Simulation summary

compound & symmetry & system & functional & remark & result \\
\hline
Ni3Al & Pm-3m & randomly placed Ni vacancies, 5.8 per 100 lattice sites, or 8% of the Ni sites, begun with parallel moments, atoms at rest, averaged over directions, two spin channels in parallel & PBEsol + Kubo-Greenwood & spin mixing could raise it; spin-orbit coupling, which is left out, would probably raise it; any ferromagnetism of this host is weak, and may not be real & residual resistivity 38.7 μΩ cm; residual resistivity per defect concentration 6.7 μΩ cm per % of sites \\
amorphous solid Ir$_{35}$Ta$_{65}$ & - & generated by the melt-quench method, ionic motion neglected & r2SCAN + Kubo-Greenwood on PBEsol geometries & this method missed its lab check on glasses; not fully relaxed; a learned potential made the glass & residual resistivity 161 μΩ cm \\
CoAl & Pm-3m & antisite disorder, long-range order parameter 0.91, where 1 is ordered and 0 random, begun with parallel moments, atoms at rest, averaged over directions, two spin channels in parallel & PBEsol + Kubo-Greenwood & not checked against measurements; spin mixing could raise it; from only two cells; a cell was relaxed with other moments than it ended with & residual resistivity 114 μΩ cm \\
amorphous solid Ta$_{36}$Si$_{24}$C$_{40}$ & - & generated by the melt-quench method, ionic motion neglected & r2SCAN + Kubo-Greenwood on PBEsol geometries & this method missed its lab check on glasses; glasses richer in Si come out far too low; some light atoms bonded to each other; a learned potential made the glass & residual resistivity 236 μΩ cm \\
Ta & Im-3m, cubic & Ti randomly substituted for Ta, c = 25.0/100 per lattice site, no phonons, direction-averaged & LDA + Kubo-Greenwood on PBEsol geometries & spin-orbit coupling, which is left out, would probably raise it & residual resistivity 13.2 μΩ cm; residual resistivity per defect concentration 0.53 μΩ cm per % of sites \\
W & Im-3m, cubic & Ar randomly substituted for W, c = 6.0/100 per lattice site, no phonons, direction-averaged & PBEsol + Kubo-Greenwood & spin-orbit coupling, which is left out, would probably raise it & residual resistivity 71.1 μΩ cm; residual resistivity per defect concentration 12 μΩ cm per % of sites \\
Al & Fm-3m, cubic & Rh randomly substituted for Al, c = 12.0/100 per lattice site, no phonons, direction-averaged & LDA + Kubo-Greenwood on PBEsol geometries & - & residual resistivity 44.6 μΩ cm; residual resistivity per defect concentration 3.7 μΩ cm per % of sites \\
TiSi$_{2}$ & Fddd, orthorhombic & Al randomly substituted for Si, c = 2.9/100 per lattice site, or 4% relative to Si sites only, static ions, directional average & PBEsol + Kubo-Greenwood & the extrapolation to zero broadening is over 20% unsure; may be somewhat high, as the method gives the perfect crystal a resistivity too & residual resistivity 8.9 μΩ cm; residual resistivity per defect concentration 3.1 μΩ cm per % of sites \\
Ru & P6$_{3}$/mmc, hexagonal & Mg randomly substituted for Ru, c = 6.2/100 per lattice site, no phonons, direction-averaged & LDA + Kubo-Greenwood on PBEsol geometries & - & residual resistivity 37.2 μΩ cm; residual resistivity per defect concentration 6.0 μΩ cm per % of sites \\
amorphous solid Ti$_{45}$N$_{30}$O$_{25}$ & - & generated by the melt-quench method, ionic motion neglected & r2SCAN + Kubo-Greenwood on PBEsol geometries & this method missed its lab check on glasses; the true value may be far higher, owing to localization; a learned potential made the glass & residual resistivity 349 μΩ cm \\
amorphous solid Ti$_{45}$Si$_{30}$C$_{25}$ & - & generated by the melt-quench method, ionic motion neglected & r2SCAN + Kubo-Greenwood on PBEsol geometries & this method missed its lab check on glasses; some light atoms bonded to each other; a learned potential made the glass & residual resistivity 206 μΩ cm \\